Within AM05, Ga$_3$AgBa [I$\bar{4}$m2, tetragonal] is found to have a DOS near E$_F$ (about ±0.2 eV) of 0.445 states/eV per atom. Within DFT-LDA, ZnNb$_2$C [P6$_3$/mmc, hexagonal] is found to have a DOS near E$_F$ (about ±0.2 eV) of 0.388 states/eV per atom. Within r2SCAN meta-GGA, AlGaTa$_4$C$_2$ [P$\bar{6}$m2, hexagonal] is found to have a DOS near E$_F$ (about ±0.2 eV) of 0.326 states/eV per atom. Within optB88-vdW, Pb$_3$Si$_2$ [R$\bar{3}$m, rhombohedral] is found to have a DOS near E$_F$ (about ±0.2 eV) of 0.187 states/eV per atom. Within r2SCAN meta-GGA, In$_2$CuCa [Cmcm, orthorhombic] (at 2 gigapascals) is found to have a DOS near E$_F$ (about ±0.2 eV) of 0.274 states/eV per atom. Within r2SCAN meta-GGA, Sn$_4$PtPd [P4/mmm, tetragonal] is found to have a DOS near E$_F$ (about ±0.2 eV) of 0.339 states/eV per atom, a direction-averaged ω$_p$ of 5.937 eV, a free-carrier plasma energy in the ab plane of 5.838 eV, an intraband plasma frequency ω$_p$ (E ∥ c) of 6.129 eV, a (ρλ)_avg over directions of 14.26 10⁻¹⁶ Ω m² and an in-plane ρ$_0$ × λ (⊥ c) of 14.73 10⁻¹⁶ Ω m². AgBaSiGe$_2$ [I4mm, tetragonal] was studied in TASK, where its DOS near E$_F$ (about ±0.2 eV) equals 0.196 states/eV per atom. Within DFT-LDA, AlCuW [Imma, orthorhombic] (fixed TaCuAl cell) is found to have a DOS near E$_F$ (about ±0.2 eV) of 0.360 states/eV per atom. Within vdW-DF2, ZnAu$_2$GeTe$_4$ [I$\bar{4}$2m, tetragonal] is found to have a DOS near E$_F$ (about ±0.2 eV) of 0.485 states/eV per atom. trimanganese silicide [P6$_3$/mmc, hexagonal] (fixed Mn$_3$Ge cell) was studied in DFT (PBEsol), where its DOS near E$_F$ (about ±0.2 eV) equals 1.244 states/eV per atom, its near-E$_F$ spin polarization equals 42.50 % and its maximum site-projected spin moment equals 1.491 Bohr magnetons. Experiment gives unstrained Mn3Si (D0_3, Fm-3m) an ordered moment of 0.19 μB (for Mn, 4.2 K, B/D sites). Cu$_2$Ta$_3$ [I4/mmm, tetragonal] (at 4 gigapascals) was studied in AM05, where its DOS near E$_F$ (about ±0.2 eV) equals 0.555 states/eV per atom. Within r2SCAN meta-GGA, AlZn$_3$O$_4$ [I$\bar{4}$2m, tetragonal] is found to have a DOS near E$_F$ (about ±0.2 eV) of 0.099 states/eV per atom. Within DFT (PBEsol), IrY [P6$_3$/mmc, hexagonal] (remark: doubtful) is found to have a DOS near E$_F$ (about ±0.2 eV) of 0.974 states/eV per atom. ZnGa$_6$La [P4/mmm, tetragonal] was studied in DFT (PBEsol), where its DOS near E$_F$ (about ±0.2 eV) equals 0.333 states/eV per atom, its Voigt–Reuss–Hill shear modulus equals 32.97 GPa, its E$_{VRH}$ equals 86.07 GPa, its C11 equals 94.69 GPa, its C12 equals 69.04 GPa and its C13 equals 47.37 GPa. Within DFT (PBEsol), Nb4C3N [P4/mmm] (on the lattice of Hf4C3N) is found to have a DOS near E$_F$ (about ±0.2 eV) of 0.446 states/eV per atom. Within HSEsol, YPdGe2 [R-3m] is found to have a DOS near E$_F$ (about ±0.2 eV) of 0.263 states/eV per atom and an average electron speed at the Fermi level of 7.140 10⁵ m/s. Within MS0, ordered In$_{0.5}$Al$_{0.5}$Ag$_3$ [P$\bar{6}$m2, hexagonal] is found to have a DOS near E$_F$ (about ±0.2 eV) of 0.292 states/eV per atom. La2PtCuC [P4/mmm] (on the lattice of La2CoCuC) was studied in N12, where its DOS near E$_F$ (about ±0.2 eV) equals 0.755 states/eV per atom. Al$_3$Pt$_5$ [Cmmm, orthorhombic] was studied in rMS-RPBEl, where its DOS near E$_F$ (about ±0.2 eV) equals 0.312 states/eV per atom. Within revTPSS, rock-salt zirconium nitride (+2.4% axial strain along [001] at fixed cross-section) is found to have a DOS near E$_F$ (about ±0.2 eV) of 0.341 states/eV per atom, an average electron speed at the Fermi level of 9.892 10⁵ m/s, a strain energy per atom of 10.86 meV/atom and an axial stress under uniaxial loading (tensile positive) of 11.78 GPa. NiTeSe [Pmn2$_1$, orthorhombic] (fixed PdTeSe cell) was studied in r2SCAN meta-GGA, where its DOS near E$_F$ (about ±0.2 eV) equals 0.596 states/eV per atom, its direction-averaged ω$_p$ equals 3.341 eV and its (ρλ)_avg over directions equals 19.61 10⁻¹⁶ Ω m². Within DFT-LDA, CuScSi [P6$_3$/mmc, hexagonal] ((0001) biaxial strain, ε = +1.6%) is found to have a DOS near E$_F$ (about ±0.2 eV) of 0.500 states/eV per atom, a strain energy per atom of 6.455 meV/atom and an average in-plane stress (tensile positive) of 4.258 GPa. Within r2SCAN meta-GGA, Zr$_3$HfSc [Cm, monoclinic] ((001) biaxial strain, ε = +0.8%) is found to have a DOS near E$_F$ (about ±0.2 eV) of 1.424 states/eV per atom, a strain energy per atom of 1.212 meV/atom and an average in-plane stress (tensile positive) of 0.981 GPa. Within PBEsol+D3(BJ), Si$_7$C [P$\bar{4}$m2, tetragonal] (at 10 gigapascals) is found to have a DOS near E$_F$ (about ±0.2 eV) of 0.067 states/eV per atom.